Relaxed structures from a DFT study of the reaction Si3H8* → SiH3SiH2* + SiH3* on Si-terminated tetragonal MoSi2(112) precovered with 3.6 (Cp) per nm²

They can include metastable forms and reference structures, such as a clean host or a free molecule. Learned potentials proposed many of the starting structures, and made any amorphous part.

A slab (C30H30Mo32Si80), relaxed in rev-vdW-DF2 with the first 64 atoms held:
172
Lattice="12.8556 0 0 -0.0108 12.8556 0 0 0 27.5" pbc="T T F"
Si 0.033 0.033 6
Si 6.461 0.033 6
Si 3.244 3.247 6
Si 9.672 3.247 6
Si 0.028 6.461 6
Si 6.456 6.461 6
Si 3.239 9.675 6
Si 9.667 9.675 6
Si 4.03 0.817 6.673
Si 10.458 0.817 6.673
Si 0.814 4.031 6.673
Si 7.242 4.031 6.673
Si 4.025 7.245 6.673
Si 10.453 7.245 6.673
Si 0.808 10.459 6.673
Si 7.236 10.459 6.673
Mo 1.63 1.631 7.321
Mo 8.058 1.631 7.321
Mo 4.841 4.845 7.321
Mo 11.269 4.845 7.321
Mo 1.624 8.059 7.321
Mo 8.052 8.059 7.321
Mo 4.836 11.273 7.321
Mo 11.263 11.273 7.321
Si 5.657 2.445 7.968
Si 12.085 2.445 7.968
Si 2.44 5.659 7.968
Si 8.868 5.659 7.968
Si 5.652 8.873 7.968
Si 12.079 8.873 7.968
Si 2.435 12.087 7.968
Si 8.863 12.087 7.968
Si 0.015 0.015 8.641
Si 6.443 0.015 8.641
Si 3.226 3.229 8.641
Si 9.654 3.229 8.641
Si 0.01 6.443 8.641
Si 6.438 6.443 8.641
Si 3.221 9.657 8.641
Si 9.649 9.657 8.641
Mo 4.042 0.829 9.289
Mo 10.47 0.829 9.289
Mo 0.826 4.043 9.289
Mo 7.253 4.043 9.289
Mo 4.037 7.257 9.289
Mo 10.465 7.257 9.289
Mo 0.82 10.471 9.289
Mo 7.248 10.471 9.289
Si 1.642 1.643 9.937
Si 8.069 1.643 9.937
Si 4.853 4.857 9.937
Si 11.281 4.857 9.937
Si 1.636 8.071 9.937
Si 8.064 8.071 9.937
Si 4.847 11.285 9.937
Si 11.275 11.285 9.937
Si 5.639 2.427 10.609
Si 12.066 2.427 10.609
Si 2.422 5.641 10.609
Si 8.85 5.641 10.609
Si 5.633 8.855 10.609
Si 12.061 8.855 10.609
Si 2.417 12.069 10.609
Si 8.845 12.069 10.609
Mo 9.659 3.228 11.25
Mo 6.438 6.44 11.244
Mo 3.223 9.658 11.244
Mo 0.018 0.015 11.267
Mo 6.442 0.018 11.256
Mo 3.23 3.234 11.261
Mo 0.011 6.438 11.253
Mo 9.644 9.652 11.255
Si 7.237 4.024 11.845
Si 4.009 7.247 11.84
Si 4.021 0.818 11.875
Si 10.459 0.813 11.87
Si 0.811 4.022 11.868
Si 10.443 7.242 11.86
Si 0.803 10.46 11.872
Si 7.231 10.453 11.865
Si 8.08 1.62 12.741
Si 4.843 4.838 12.715
Si 11.271 4.837 12.742
Si 4.855 11.274 12.744
Si 1.646 1.632 12.798
Si 1.62 8.078 12.766
Si 8.063 8.055 12.762
Si 11.271 11.272 12.763
Mo 12.065 2.42 13.145
Mo 8.839 5.615 13.139
Mo 5.619 8.834 13.133
Mo 12.043 8.846 13.121
Mo 2.421 12.052 13.142
Mo 8.838 12.051 13.129
Mo 5.626 2.411 13.158
Mo 2.397 5.635 13.159
Si 6.513 0.008 13.848
Si 6.485 6.433 13.84
Si 0.013 6.453 13.829
Si 3.283 9.687 13.837
Si 9.697 9.67 13.847
Si 0.076 0.012 13.871
Si 3.258 3.243 13.865
Si 9.728 3.213 13.863
Si 7.298 3.903 14.295
Si 4.075 7.127 14.286
Si 4.166 0.595 14.478
Si 10.519 0.688 14.453
Si 0.801 3.974 14.488
Si 10.457 7.147 14.458
Si 0.929 10.252 14.476
Si 7.313 10.274 14.467
H 8.099 1.211 16.314
H 8.971 7.409 16.3
H 0.002 9.032 16.284
H 5.962 10.811 16.337
C 10.315 0.645 16.4
C 4.12 0.827 16.398
C 0.767 4.227 16.443
C 10.058 7.209 16.362
C 0.779 9.816 16.375
C 6.923 10.254 16.371
H 3.214 1.456 16.453
H 6.081 8.135 16.546
H 12.544 4.151 16.644
H 1.035 6.481 16.582
H 10.216 12.413 16.573
C 9.092 1.435 16.703
H 5.69 2.445 16.728
H 10.02 4.956 16.711
H 2.556 8.414 16.695
C 1.43 5.493 16.81
C 6.754 8.89 16.95
H 10.727 9.3 16.94
H 3.195 11.663 16.902
C 5.305 1.468 17.019
H 1.402 2.115 16.995
C 1.634 3.178 17.024
C 10.399 5.925 17.03
C 10.797 8.232 17.132
C 1.97 9.253 17.07
H 12.289 11.513 17.096
C 3.968 12.393 17.118
H 12.419 0.981 17.194
C 11.386 1.322 17.162
H 8.22 11.938 17.173
C 0.311 10.897 17.283
C 7.909 10.903 17.268
C 9.437 2.475 17.519
C 2.598 5.21 17.461
C 2.726 3.776 17.594
C 10.856 2.401 17.807
H 3.321 5.94 17.827
H 8.76 3.243 17.895
C 5.795 0.638 17.982
C 7.56 8.773 18.041
C 4.96 12.297 18.046
H 3.559 3.263 18.074
C 11.262 6.187 18.053
C 11.512 7.615 18.116
C 2.144 9.913 18.248
C 8.28 10.021 18.237
H 11.403 3.095 18.445
C 1.122 10.94 18.376
H 6.668 0.825 18.607
H 11.719 5.454 18.716
H 7.667 7.888 18.668
H 5.138 11.454 18.714
H 12.177 8.105 18.829
H 2.926 9.717 18.981
H 8.995 10.208 19.037
H 1.031 11.627 19.217
